{"compound": "a free-standing (111) film of 6 cation layers cut from monoclinic (P21/c) ZrO2", "system": "bare", "method": "LDA on r2SCAN+rVV10 geometries", "remark": "not checked against measurements", "surface energy (mean of both faces) [J/m2]": 1.52, "energy relative to the bulk monoclinic (P21/c) phase [meV per cation]": 390.7, "magnitude of the difference between its faces' vacuum levels [eV]": 0.00}
{"compound": "a free-standing (001) film of 3 cation layers cut from polar orthorhombic (Pca21) Hf0.5Zr0.5O2", "system": "polar axis c, Hf and Zr in alternate planes, with 1 × (OH⁻ added on the positive face and H⁺ added on the negative face) per 26 Å² cell", "method": "r2SCAN on r2SCAN+rVV10 geometries", "remark": "not checked against measurements", "surface energy (mean of both faces, relative to the crystal and free H2O at 0 K) [J/m2]": 1.28, "energy relative to the bulk monoclinic (P21/c) phase and free H2O at 0 K [meV per cation]": 759.0, "energy of the crystal that it was cut from relative to the bulk monoclinic (P21/c) phase [meV per cation]": 55.3, "energy change from the bare film (per pair of charges put on the faces, taking up H2O, negative if favorable) [eV]": -3.368}
{"compound": "free-standing θ-Al2O3(001) slab (C2/m) with 7 cation layers", "system": "indexed on a 11.8 × 2.9 × 5.6 Å cell, bare", "method": "PBEsol on r2SCAN+rVV10 geometries", "remark": "not checked against measurements", "surface energy (mean of both faces) [J/m2]": 1.82, "energy relative to the bulk α (corundum, R-3c) phase [meV per cation]": 371.4, "energy of the crystal that it was cut from relative to the bulk α (corundum, R-3c) phase [meV per cation]": 94.7, "magnitude of the difference between its faces' vacuum levels [eV]": 1.66}
{"compound": "freestanding (-101)-oriented monoclinic HfO2 (P21/c) thin film with a thickness of 8 cation layers", "system": "2×1 cell, bare", "method": "r2SCAN+rVV10", "remark": "not checked against measurements", "surface energy (mean of both faces) [J/m2]": 1.85, "energy relative to the bulk monoclinic (P21/c) phase [meV per cation]": 500.6, "magnitude of the difference between its faces' vacuum levels [eV]": 0.00}
{"compound": "free-standing rutile (P42/mnm) SnO2(101) slab with 6 cation layers", "system": "with 1 HCl taken up on each face per 27 Å² cell", "method": "LDA on r2SCAN+rVV10 geometries", "remark": "not checked against measurements", "surface energy (mean of both faces, relative to the crystal and free HCl at 0 K) [J/m2]": 0.39, "energy relative to the bulk rutile (P42/mnm) phase and free HCl at 0 K [meV per cation]": 111.3, "energy change from the bare film (per HCl taken up, negative if favorable) [eV]": -2.387}
{"compound": "free-standing brookite TiO2 nanosheet with (100) faces and 6 cation layers", "system": "indexed on a 9.2 × 5.4 × 5.1 Å cell, with 1 NH3 taken up on each face per 28 Å² cell", "method": "HSE06 on r2SCAN+rVV10 geometries", "remark": "not checked against measurements", "surface energy (mean of both faces, relative to the crystal and free NH3 at 0 K) [J/m2]": 0.28, "energy change from the bare film (per NH3 taken up, negative if favorable) [eV]": -1.217}
{"compound": "CuAl", "space_group": "C2/m", "system": "(100) slab, outer planes as cut: AlCu/Cu/Al/Al at depths of 0.0/1.1/1.2/1.5 Å, axes: 12.1 × 4.1 × 6.9 Å", "method": "optB88-vdW//rev-vdW-DF2", "remark": "not checked against measurements", "surface energy [J/m2]": 1.79}
{"compound": "Rh2Si", "space_group": "Pnma", "system": "(110) slab, outer planes as cut: Si/Si/Rh/Rh at depths of 0.0/0.2/0.4/0.8 Å, axes: 5.5 × 3.9 × 7.4 Å", "method": "rev-vdW-DF2", "remark": "not checked against measurements", "surface energy (at mid-range chemical potentials) [J/m2]": 2.27, "surface energy (Si-poor limit) [J/m2]": 2.43, "surface energy (Si-rich limit) [J/m2]": 2.12}